Formula	Space group	Theory	Remark	Result
LaNi2RhGa4	R-3m	r2SCAN meta-GGA	-	bulk modulus 111 GPa
Sr2IrAu3Ga4	P-4m2	r2SCAN meta-GGA	-	elastic constant (C11) 112 GPa; elastic constant (C12) 50.0 GPa; elastic constant (C13) 77.0 GPa; elastic constant (C33) 126 GPa; elastic constant (C44) 43.1 GPa; elastic constant (C66) 9.0 GPa
Ta2NbGe	Cmcm	r2SCAN meta-GGA	-	formation energy -0.3 eV per atom
Ba₈CuAg₂	C2/m	r2SCAN meta-GGA	-	nearest neighbours (Ba–Ag) 3.40 Å; nearest neighbours (Ba–Cu) 3.44 Å
TiTaMoCo	F-43m	r2SCAN meta-GGA	-	states at the Fermi level per eV per atom of its element (Ti 3d) 0.34; states at the Fermi level per eV per atom of its element (Ta 5d) 0.31; states at the Fermi level per eV per atom of its element (Mo 4d) 0.28; states at the Fermi level per eV per atom of its element (Co 3d) 0.20
CaY	P-3m1	r2SCAN meta-GGA	-	mean Bader charge (Ca) 0.65 e; mean Bader charge (Y) -0.65 e
HfFe2P2	I4/mmm	r2SCAN meta-GGA	-	states at Fermi level with spin-orbit coupling 0.39 per eV per atom; cohesive energy with spin-orbit coupling 5.12 eV/atom
Na₆PbI₈	Fm-3m	HSE06 hybrid DFT	-	computed least direct gap 4.16 eV; computed band gap with spin-orbit coupling 3.24 eV; computed least direct gap with spin-orbit coupling 3.55 eV
GeNb₃Te₆	Pnma	r²SCAN+rVV10	metallic, and in good metals electrons carry most of the heat	bulk over shear modulus 1.54; longitudinal sound speed 3.20 km/s; transverse sound speed 1.89 km/s; mean sound speed 2.09 km/s; Debye temperature 209 K; minimum lattice thermal conductivity 0.44 W/(m K)
Y3Au2Ga9	Immm	r2SCAN meta-GGA	-	volume 19 Å³ per atom
Sn2Se2S	Cmc21	HSE06 hybrid DFT	-	computed band gap 0.0 eV
Ti₄C₂AsS	P-6m2	r2SCAN meta-GGA	-	reflectance (450 nm) 40 %; reflectance (550 nm) 48 %; reflectance (633 nm) 53 %; reflectance (650 nm) 52 %
Cs₃AcBi₂O₆	P-3m1	r²SCAN+rVV10 shifted to the HSE06 gap	-	onset of direct absorption at 1 per μm 4.16 eV; computed onset above band gap 0.22 eV; onset of direct absorption at 10 per μm 4.18 eV; direct absorption at 589 nm 0.00 per μm; efficiency of an ideal solar cell 0.5 μm thick by direct absorption 0.0 %
NiCu₃	I4/mmm	r2SCAN meta-GGA	-	formation energy 0.0 eV per atom
ScGe	I4₁/amd	r2SCAN meta-GGA	-	nearest neighbours (Ge–Ge) 2.65 Å; nearest neighbours (Sc–Ge) 2.76 Å
Y₆Mg₂₃Co	Fm-3m	r2SCAN meta-GGA	-	magnetisation 0.022 T; spin polarisation at Fermi level -10 %